Calculated properties

Within r²SCAN+rVV10, Na12LiTl6 [R-3, No. 148] is found to have a magnetic moment of 0.00 μ_B/atom.
Ti4CN [P21/c] was studied in r²SCAN+rVV10, where its magnetic moment equals 0.00 μ_B/atom.
HfCuSiAs [P4/nmm] was studied in r2SCAN, where its magnetic moment equals 0.00 μ_B/atom.
Pb3ZrTi2O9 [Pmm2, No. 25] was studied in r2SCAN, where its magnetic moment equals 0.00 μ_B/atom.
α-alumina [R-3c, No. 167] was studied in PBE0, where its magnetic moment equals 0.00 μ_B/atom.
Within r2SCAN, La3ZnRhS7 [P63, No. 173] is found to have a magnetic moment of 0.00 μ_B/atom.
Within r2SCAN, Ta6W5Ir [C2/m] is found to have a magnetic moment of 0.00 μ_B/atom.
Sr8V6O19 [C2, No. 5] was studied in r²SCAN+U, where its magnetic moment equals 0.00 μ_B/atom.
Within r2SCAN, V6Fe7 [R-3m, No. 166] is found to have a magnetic moment of 0.61 μ_B/atom.
CdSbP [R3m, No. 160] was studied in rev-vdW-DF2, where its magnetic moment equals 0.00 μ_B/atom.
double perovskite strontium aluminum tantalate [Fm-3m, No. 225] was studied in HSEsol, where its magnetic moment equals 0.00 μ_B/atom.
Within r2SCAN, ErFe6Al6 [Immm, No. 71] (remark: 4f moments left out; the magnetic order is undecided) is found to have a magnetic moment of 0.93 μ_B/atom.